Calculated properties

dissociation of Mo(NH₂)(HF)F₄* into Mo(NH₂)F₄* and HF* on Mo/N-terminated β-Mo₂N(001) by harmonic transition-state theory on RPBE//rev-vdW-DF2 (remark: the program warned about an electronic state; no saddle, as the path falls straight to the products; a reactant or product has no intact minimum; further bonds break past the saddle) → log10 of the reverse rate constant in s⁻¹ at 300 °C, per site at unit coverages -6.0
fragmentation of surface-bound SiI₂N(C(CH₃)(NCH(CH₃)₂))(CH(CH₃)₂) into the adsorbates N,N'-diisopropylacetamidinate and SiI₂ on the nickel/silicon-terminated (111) face of NiSi, iPr-amd: N,N'-diisopropylacetamidinate by harmonic transition-state theory on RPBE//rev-vdW-DF2 (remark: the surface itself rearranges; a bond is so stretched that an adsorbate may be little more than its pieces; close to its periodic image, so may depend on the cell's size; further bonds break past the saddle) → log10 of the reverse rate constant in s⁻¹ at 300 °C, per site at unit coverages -1.8
Ti(NH₃)F* → TiF* + NH₃* on N/Ti-terminated TiN(100) by harmonic transition-state theory on rev-vdW-DF2 (remark: this method missed its lab check on barriers; a lower minimum than the products' lies just after the saddle) → log10 of the reverse rate constant in s⁻¹ at 300 °C, per site at unit coverages 10.6
the reaction Sc(CH3NC(CH3)NCH2)* → Sc* + CH3NC(CH3)NCH2* on Al/Sc-terminated Al3Sc(111) precovered with 12.1 N per nm², 1.16 nm² cell by harmonic transition-state theory on rev-vdW-DF2 (remark: this method missed its lab check on clean surfaces' barriers; the surface itself rearranges; the layer rearranges into a higher form than its reference, and a lower one may exist; the layer has a lower arrangement that the search missed; counts from the reactant's rearranged layer; the top may be too high, as its layer is in a higher form than the reactant's; may include a further rebuilding of the surface; only an estimate, as no saddle converged) → log10 of the reverse rate constant in s⁻¹ at 300 °C, per site at unit coverages -3.4
the reaction TaI5* + AlCl2* → TaI4* + AlCl2I* on Al-terminated Al3Ta(110) by harmonic transition-state theory on optB88-vdW//rev-vdW-DF2 (remark: the same calculation in rev-vdW-DF2 missed its lab check on barriers) → log10 of the reverse rate constant in s⁻¹ at 300 °C, per site at unit coverages -1.2
the reaction SiH3SiH* → SiH3* + SiH* on Ru/Si-terminated CsCl-type RuSi(110) by harmonic transition-state theory on RPBE//rev-vdW-DF2 → log10 of the reverse rate constant in s⁻¹ at 300 °C, per site at unit coverages 7.8
surface reaction CoH(PF₃)_ads → Co(PF₃)_ads + H_ads on CoAl(110), Al/Co termination by harmonic transition-state theory on RPBE//rev-vdW-DF2 (remark: the program warned about an electronic state) → log10 of the reverse rate constant in s⁻¹ at 300 °C, per site at unit coverages 12.1
Si₃H₈* dissociation to SiH₃SiH₂SiH₂* + H* over Si-precovered, Si-terminated tetragonal MoSi₂(112) (16.9 adatoms/nm²), cell cross-section 1.24 nm^2 by harmonic transition-state theory on RPBE//rev-vdW-DF2 (remark: the surface itself rearranges; the layer rearranges into a lower form than its reference; the layer has a lower arrangement that the search missed; counts from the reactant's rearranged layer) → log10 of the reverse rate constant in s⁻¹ at 300 °C, per site at unit coverages -4.0
Al(C₂H₅)₂* + Ti(CH₃)Cl₃* -> Al(C₂H₅)₂Cl* + Ti(CH₃)Cl₂* on γ-TiAl(110) with Al termination by harmonic transition-state theory on rev-vdW-DF2 (remark: this method missed its lab check on barriers; a reactant or product has no intact minimum) → log10 of the reverse rate constant in s⁻¹ at 300 °C, per site at unit coverages 9.5
F-transfer step from adsorbed CF₂O to the Ir(111) surface, CF₂O* → CFO* + F* by harmonic transition-state theory on RPBE//rev-vdW-DF2 → log10 of the reverse rate constant in s⁻¹ at 300 °C, per site at unit coverages 5.2, log10 of the reaction probability per gas-surface collision at 300 °C -9.3
surface reaction Al(CH₃)₂(ads) + MoCl₅(ads) → Al(CH₃)₂Cl(ads) + MoCl₄(ads) on Mo(111) by harmonic transition-state theory on optB88-vdW//rev-vdW-DF2 (remark: the same calculation in rev-vdW-DF2 missed its lab check on barriers; no saddle was found on the path; further bonds break past the saddle) → log10 of the reverse rate constant in s⁻¹ at 300 °C, per site at unit coverages 6.4
Si₂H₆* → SiH₃SiH₂* + H* on acac-precovered Ru(0001) (1.9 acac/nm²), 1.59 nm² cell, acac: acetylacetonate by harmonic transition-state theory on rev-vdW-DF2 (remark: this method missed its lab check on clean surfaces' barriers; an adsorbate has partly split; an adsorbed state may be short-lived) → log10 of the reverse rate constant in s⁻¹ at 300 °C, per site at unit coverages 12.1
reaction Ni(tmeda)(CH3)Cl* → Ni(tmeda)Cl* + CH3* on Al/Ni-terminated NiAl(110), tmeda: tetramethylethylenediamine by harmonic transition-state theory on RPBE//rev-vdW-DF2 (remark: the saddle has no imaginary mode on a rigid slab) → log10 of the reverse rate constant in s⁻¹ at 300 °C, per site at unit coverages 9.1
the reaction CH3NH* → CH2NH* + H* on Si-terminated C49-TiSi2(021) (axes a < c < b) by harmonic transition-state theory on RPBE//rev-vdW-DF2 (remark: the surface itself rearranges) → log10 of the reverse rate constant in s⁻¹ at 300 °C, per site at unit coverages 5.3
the reaction Ti(C2H5)F3* + H* → TiF3* + C2H6* on Al-terminated Al3Ti(110) by harmonic transition-state theory on r2SCAN+rVV10//rev-vdW-DF2 (remark: the same calculation in rev-vdW-DF2 missed its lab check on barriers; may include the slab's own magnetism) → log10 of the reverse rate constant in s⁻¹ at 300 °C, per site at unit coverages 5.2
IrCl₃(ad) + SiI₃(ad) → IrCl₂(ad) + SiClI₃(ad) on IrSi(011) (Si termination, b < a < c) by harmonic transition-state theory on RPBE//rev-vdW-DF2 (remark: a lower path, on which other bonds change too, may exist; the barrier may be far too high, as the path may not begin at the reactant's lowest pose; further bonds break past the saddle) → log10 of the reverse rate constant in s⁻¹ at 300 °C, per site at unit coverages 8.0
dissociation of adsorbed AlH(N(CH₃)₃) into adsorbed AlH and adsorbed N(CH₃)₃ on Pt(111) by harmonic transition-state theory on rev-vdW-DF2 (remark: this method missed its lab check on barriers) → log10 of the reverse rate constant in s⁻¹ at 300 °C, per site at unit coverages 6.2
reaction Si3H8* + Cl* → SiH3SiH2SiH2* + HCl* on Si-terminated ZrSi2(021) (axes c < a < b) by harmonic transition-state theory on rev-vdW-DF2 (remark: this method missed its lab check on barriers; probably too high; only an estimate, as no saddle converged; further bonds break past the saddle) → log10 of the reverse rate constant in s⁻¹ at 300 °C, per site at unit coverages 12.2
reaction SiH3OC(CH3)(CHC(CH3)(O))* → SiH2OC(CH3)(CHC(CH3)(O))* + H* on Sc/Si-terminated ScSi(010) (axes c < a < b) by harmonic transition-state theory on r2SCAN+rVV10//rev-vdW-DF2 (remark: the same calculation in rev-vdW-DF2 missed its lab check on barriers; the program warned about an electronic state; it probably has a faster way to split) → log10 of the reverse rate constant in s⁻¹ at 300 °C, per site at unit coverages 7.6
F atom transfer from adsorbed MoF₄ to the Si-terminated Mo₃Si(110) surface, leaving MoF₃* by harmonic transition-state theory on optB88-vdW//rev-vdW-DF2 (remark: the same calculation in rev-vdW-DF2 missed its lab check on barriers) → log10 of the reverse rate constant in s⁻¹ at 300 °C, per site at unit coverages 7.2
the reaction AlH3* + CuI* → AlH3I* + Cu* on Cu(111) by harmonic transition-state theory on rev-vdW-DF2 (remark: this method missed its lab check on barriers; a bond is so stretched that an adsorbate may be little more than its pieces; close to its periodic image, so may depend on the cell's size; the barrier may be too low, as DFT didn't follow the whole path; no saddle was found on the path) → log10 of the reverse rate constant in s⁻¹ at 300 °C, per site at unit coverages 11.8
the reaction CNH2* → NH2* + C* on Si-terminated HfSi(210) (axes b < c < a) by harmonic transition-state theory on RPBE//rev-vdW-DF2 (remark: the surface itself rearranges; a lower minimum than the products' lies just after the saddle) → log10 of the reverse rate constant in s⁻¹ at 300 °C, per site at unit coverages 6.2
the reaction Cu(CH3)* → Cu* + CH3* on Al-terminated θ-CuAl2(001) by harmonic transition-state theory on optB88-vdW//rev-vdW-DF2 (remark: the same calculation in rev-vdW-DF2 missed its lab check on barriers; the surface itself rearranges; the saddle has no imaginary mode on a rigid slab) → log10 of the reverse rate constant in s⁻¹ at 300 °C, per site at unit coverages 8.1
I atom transfer from adsorbed SiCl₂I to the Si-terminated TaSi₂(101̄2) surface, leaving SiCl₂* by harmonic transition-state theory on RPBE//rev-vdW-DF2 (remark: the surface itself rearranges) → log10 of the reverse rate constant in s⁻¹ at 300 °C, per site at unit coverages 9.7
NbBr* + H* → Nb* + HBr* on an Si-terminated NbSi₂(101̄2) slab by harmonic transition-state theory on r2SCAN+rVV10//rev-vdW-DF2 (remark: the same calculation in rev-vdW-DF2 missed its lab check on barriers; the surface itself rearranges; only an estimate, as no saddle converged) → log10 of the reverse rate constant in s⁻¹ at 300 °C, per site at unit coverages 11.0
hydrogen transfer from adsorbed Ta(CH₃)₂(NH)Cl₂ to the N-terminated ε-TaN(101̄1) surface to form adsorbed Ta(CH₃)₂NCl₂ by harmonic transition-state theory on RPBE//rev-vdW-DF2 (remark: a reactant or product has no intact minimum) → log10 of the reverse rate constant in s⁻¹ at 300 °C, per site at unit coverages -3.2
reaction Ru(C6H6)(chd)* → Ru(C6H6)* + chd* on Al-terminated RuAl(100), chd: 1,3-cyclohexadiene by harmonic transition-state theory on RPBE//rev-vdW-DF2 (remark: a lower path, on which other bonds change too, may exist; a much lower path may exist; no saddle, and the path may rise further) → log10 of the reverse rate constant in s⁻¹ at 300 °C, per site at unit coverages -38.4, log10 of the reaction probability per gas-surface collision at 300 °C -39.1
Cl-transfer step from adsorbed Zn(C₂H₅)Cl to the Rh(111) surface, Zn(C₂H₅)Cl* → Zn(C₂H₅)* + Cl* by harmonic transition-state theory on rev-vdW-DF2 (remark: this method missed its lab check on barriers; no saddle, as the path falls straight to the products; a reactant or product has no intact minimum) → log10 of the reverse rate constant in s⁻¹ at 300 °C, per site at unit coverages 9.7
loss of one Cl from SiCl₃OC(CH₃)(CHC(CH₃)(O))* to form SiCl₂OC(CH₃)(CHC(CH₃)(O))* and Cl* on Si-terminated NiSi₂(111) by harmonic transition-state theory on optB88-vdW//rev-vdW-DF2 (remark: the same calculation in rev-vdW-DF2 missed its lab check on barriers) → log10 of the reverse rate constant in s⁻¹ at 300 °C, per site at unit coverages -4.4, log10 of the reaction probability per gas-surface collision at 300 °C -0.1